Within r2SCAN+rVV10, tetragonal Cd1 Mg2 Se4 Zn1 (I-42m) is found to have a lattice thermal conductivity in its best direction at 300 K by the Boltzmann equation in r2SCAN of 7.61 W/(m K).

trigonal Co1 La1 O6 Te1 (P312) (temperature: 300) was studied in DFT (r2SCAN), where its lattice thermal conductivity in its best direction at 300 K by the Boltzmann equation in r2SCAN equals 9.98 W/(m K), its mean lattice thermal conductivity with one isotope of each element at 300 K by the Boltzmann equation in r2SCAN equals 9.37 W/(m K), its share of the heat-carrying phonons' scattering that is by four-phonon collisions at 300 K by the Boltzmann equation in r2SCAN equals 4.2 %, its free path beyond which half of the heat is carried at 300 K by the Boltzmann equation in r2SCAN equals 28.4 nm, its lattice thermal conductivity along a at 300 K by the Boltzmann equation in r2SCAN equals 9.98 W/(m K) and its lattice thermal conductivity along b at 300 K by the Boltzmann equation in r2SCAN equals 9.98 W/(m K).